* nickel zinc indium antimonide NiZnInSb (P3m1, #156), (11-20) surface, 6.4 Å thick: GGA-PBE DOS near EF (about ±0.2 eV) 0.672 states/eV per atom
* Mn-Fe compound MnFe (P4/mmm, #123), (110) surface, 3.4 Å thick: GGA-PBEsol (remark: doubtful) DOS near EF (about ±0.2 eV) 2.095 states/eV per atom
* B2 RuTi (110) surface (Pm-3m, #221), 8.7 Å thick: GGA-PBE DOS near EF (about ±0.2 eV) 0.723 states/eV per atom
* hcp Cd (0001) surface, 7.9 Å thick: PBEsol+D3(BJ) (remark: doubtful) DOS near EF (about ±0.2 eV) 0.234 states/eV per atom
* rutile-type IrO2 (100) surface, 6.8 Å thick: GGA-PBE DOS near EF (about ±0.2 eV) 0.832 states/eV per atom
* epsilon-AuSn2 (100) surface, 10.4 Å thick: LDA DOS near EF (about ±0.2 eV) 0.422 states/eV per atom
* Hf-Ag compound Hf2Ag (I4/mmm, #139), (001) surface, 17.7 Å thick: GGA-PBEsol DOS near EF (about ±0.2 eV) 1.088 states/eV per atom
* lanthanum palladium arsenide LaPd2As2 (I4/mmm, #139), (100) surface, 8.5 Å thick: GGA-PBE (remark: doubtful) DOS near EF (about ±0.2 eV) 0.495 states/eV per atom
* C14 Mg2Y (P63/mmc), (10-10) surface, 10.4 Å film: GGA-PBEsol DOS near EF (about ±0.2 eV) 1.185 states/eV per atom
* tetragonal WSi2 (I4/mmm): PW91 DOS near EF (about ±0.2 eV) 0.089 states/eV per atom
* vanadium molybdenum nitride VMoN2 (P-3m1, #164), (10-10) surface, 9.6 Å thick: GGA-PBEsol DOS near EF (about ±0.2 eV) 0.500 states/eV per atom
* ordered Si1.5Ge0.5C (100) surface (I-4m2, #119), 8.2 Å thick: GGA-PBEsol DOS near EF (about ±0.2 eV) 0.185 states/eV per atom
* fluorite-type CoSi2 (111) surface, 6.2 Å thick: r²SCAN DOS near EF (about ±0.2 eV) 0.555 states/eV per atom
* tin arsenide Sn4As3 (R-3m, #166), (10-11) surface, 7.0 Å thick: PBE+D3(BJ) (remark: doubtful) DOS near EF (about ±0.2 eV) 0.317 states/eV per atom
* β-LiAl (Fd-3m), (110) surface, 6.7 Å film: r2SCAN+D3(BJ) (remark: doubtful) DOS near EF (about ±0.2 eV) 0.236 states/eV per atom
* Mg-Ag compound MgAg (R-3m, #166), (11-20) surface, 7.5 Å thick: BLYP DOS near EF (about ±0.2 eV) 0.411 states/eV per atom